Computed values

Q: What does BLYP give for VCuCl$_2$F (C2/m, monoclinic) (P = 3 GPa)?
A: The net moment is 0.00 μB per atom.

Task: estimate the PBE+D3(BJ) result for TaVMo$_2$Se$_8$ (P$\bar{6}$m2, hexagonal).
Answer: net moment 0.07 μB per atom

Task: estimate the rVV10 result for Co$_3$BN$_3$ (P4/mmm, tetragonal) (remark: not the ground state).
Answer: net moment 0.38 μB per atom

Task: estimate the DFT-LDA result for face-centered cubic cobalt metal (FM ordering).
Answer: net moment 1.52 μB per atom
In experiments on Co (close-packed cubic, Fm-3m), the saturation moment per atom is 1.7 μB.

Task: estimate the DFT (PBE) result for rhodochrosite (MnCO3) (R-3c) (-2% biaxial strain in the (0001) plane).
Answer: net moment 0.00 μB per atom

Task: estimate the DFT (PBEsol) result for Sr2FeVO6 (P4/mmm).
Answer: net moment 0.30 μB per atom

Q: What does PBE+U give for Ba4MoMn3O12 (Im-3m)?
A: The net moment is 0.55 μB per atom.

Task: estimate the DFT-LDA result for NiCr$_2$O$_4$ (nickel(II) chromite) (Fd$\bar{3}$m, cubic) (uniaxial [001] strain of -0.75%).
Answer: net moment 0.57 μB per atom
In the lab, unstrained NiCr2O4 (spinel, Fd-3m) shows a saturation moment per atom of 0.043 μB.